Computed values

## C$_2$O (No. 63)
r2SCAN+D4 results
formation energy: -0.2 eV/atom

## CuGePSe (No. 29)
r2SCAN+rVV10 results
formation energy: -0.2 eV/atom

## Mg3ZnSe4 (P-43m)
r2SCAN results
formation energy: -1.3 eV/atom

## KSbP$_2$S$_6$ (No. 4)
r2SCAN+rVV10 results
formation energy: -0.6 eV/atom

## Th2C (R-3m)
r2SCAN+D4 results
formation energy: -0.3 eV/atom

## GeVTe$_6$ (No. 12)
r2SCAN results
formation energy: -0.2 eV/atom

## FeGe$_8$As$_7$Te$_{20}$ (No. 8)
r2SCAN+rVV10 results
formation energy: 0.0 eV/atom

## CaLa$_3$Pt$_2$ (No. 26)
r2SCAN results
formation energy: -0.9 eV/atom

## Cs2NaInF6 (Fm-3m)
r2SCAN0 results
formation energy: -3.1 eV/atom

## Sc$_3$NiSi$_3$ (No. 12)
r2SCAN+rVV10 results
formation energy: -0.9 eV/atom

## TbNi2B2C (I4/mmm)
r2SCAN results
formation energy: -0.6 eV/atom

## Mn4AlGeC2 (P-6m2)
r2SCAN+rVV10 results
formation energy: -0.1 eV/atom

## Hf$_3$CN$_2$ (No. 71)
r2SCAN results
formation energy: -1.7 eV/atom

## LaYSe$_3$ (No. 63)
r2SCAN results
formation energy: -2.3 eV/atom

## 1T-titanium(IV) selenide
optB86b-vdW results
formation energy: -1.2 eV/atom

## CaIn2O4 (Pnma)
HSE06 results
formation energy: -2.0 eV/atom